Computed values

Within r2SCAN+rVV10//rev-vdW-DF2, the step Ir(CH2CHCH2)3* + O* → Ir(CH2CHCH2)2(CH2CCH2)* + OH* on Ir(111) with a preadsorbed O coverage of 7.4 nm⁻² (surface cell area 1.61 nm²) (remark: the same calculation in rev-vdW-DF2 missed its lab check on clean surfaces' barriers; the barrier may be too low, as DFT didn't follow the whole path; it binds differently on the clean surface; the clean surface's cell may differ in width) is found to have a transition-state energy relative to that on the clean surface, both referenced to the gas phase of 0.04 eV.
Within RPBE//rev-vdW-DF2, the reaction HCHO* → CH2* + O* on Mo(110) precovered with 2.3 acac per nm² (1.75 nm² cell, acac: acetylacetonate) (remark: the layer has a lower arrangement that the search missed; the clean surface's cell may differ in width) is found to have a transition-state energy relative to that on the clean surface, both referenced to the gas phase of 0.93 eV.
the reaction Al(CH3)2Cl* → Al(CH3)Cl* + CH3* on Al-terminated RuAl(100) precovered with 3.1 (Cp) per nm² (surface cell area 1.61 nm²) was studied in r2SCAN+rVV10//rev-vdW-DF2 (remark: the same calculation in rev-vdW-DF2 missed its lab check on clean surfaces' barriers; the saddle has no imaginary mode on a rigid slab; it binds differently on the clean surface; the clean surface's cell may differ in width), where its transition-state energy relative to that on the clean surface, both referenced to the gas phase equals 1.32 eV.
Within rev-vdW-DF2, the reaction HI* → H* + I* on Ru(0001) precovered with 9.8 CO per nm² (1.02 nm² cell) (remark: this method missed its lab check on clean surfaces' barriers; the clean surface's value is doubtful; the saddle is mainly another motion than the bond's breaking) is found to have a transition-state energy relative to that on the clean surface, both referenced to the gas phase of 0.19 eV.
Within rev-vdW-DF2, the reaction Rh(C2H4)2(acac)* → Rh(C2H4)2* + acac* on Rh(111) precovered with 11.4 Al per nm² (1.57 nm² cell, acac: acetylacetonate) (remark: this method missed its lab check on clean surfaces' barriers; the layer has a lower arrangement that the search missed; the surface itself rearranges; the search may have missed a lower arrangement of the layer; the clean surface's value is doubtful; it binds differently on the clean surface) is found to have a transition-state energy relative to that on the clean surface, both referenced to the gas phase of -2.16 eV.